We ran PBE on ordered Sc0.5Al0.5N [R-3m, no. 166] and found that its total (electronic + ionic) dielectric constant is 33.7.
When Al3P2As [Imm2, no. 44] is calculated with PBEsol, the total (electronic + ionic) dielectric constant is 10.9.
We ran PBEsol on Cs4SeS4 [P-43m, no. 215] (+1.5% biaxial strain parallel to (111)) and found that its total (electronic + ionic) dielectric constant is 14.0.
When Sr3SbCl3 [Pm-3m] is calculated with PBEsol, the total (electronic + ionic) dielectric constant is 16.0.
In experiments on unstrained AgCl (Fm-3m), the static permittivity is 11.2 (298 K, at 1 MHz). We ran PBE on chlorargyrite (AgCl) (+1.5% biaxial strain parallel to (110)) and found that its total (electronic + ionic) dielectric constant is 16.6.
We ran PBEsol on ordered Na0.75Li0.25I [P-43m, no. 215] and found that its total (electronic + ionic) dielectric constant is 4.5.
As measured, unstrained GaP (cubic, F-43m) has a static permittivity of 11.1. When hexagonal GaP (+3% biaxial strain parallel to (0001)) is calculated with PBE (remark: doubtful), the total (electronic + ionic) dielectric constant is 13.4.
When unstrained MgCO3 (R-3c) is measured, the static permittivity is 8.1 (291 K, at 200 kHz). When calcite-type MgCO3 (uniaxial [11-20] strain of +1.2%) is calculated with PBE, the total (electronic + ionic) dielectric constant is 7.2.
When antifluorite K2PtCl6 [Fm-3m] is calculated with PBEsol, the total (electronic + ionic) dielectric constant is 8.4.
When ordered Hf0.25Zr0.5Ti0.25O2 [C222, no. 21] is calculated with PBEsol, the total (electronic + ionic) dielectric constant is 21.5.
We ran PBE on MgZn2S2Te [Imm2, no. 44] (remark: doubtful) and found that its total (electronic + ionic) dielectric constant is 9.7.
When cotunnite-type MgH2 is calculated with r2SCAN, the total (electronic + ionic) dielectric constant is 24.6.
When unstrained BaO2 (C11, I4/mmm) is measured, the static permittivity is 10.7 (at 2 MHz). We ran PBE+D3(BJ) on tetragonal BaO2 [I4/mmm, no. 139] (+1.6% biaxial strain parallel to (100)) and found that its total (electronic + ionic) dielectric constant is 17.1.
Experimentally, unstrained SrF2 (Fm-3m) has a static permittivity of 6.2. We ran PBEsol on strontiofluorite (SrF2) ((110) biaxial strain, ε∥ = +2.4%, ε⊥ = 0) and found that its total (electronic + ionic) dielectric constant is 8.2.
We ran PBE on Cs2Mg2SbBi [P4mm, no. 99] (remark: doubtful) and found that its total (electronic + ionic) dielectric constant is 14.1.
Experimentally, unstrained MgO (phase not stated) has a static permittivity of 10 (single crystal, 77 K). When B4 MgO (+2% biaxial strain parallel to (11-20)) is calculated with PBEsol, the total (electronic + ionic) dielectric constant is 6.1.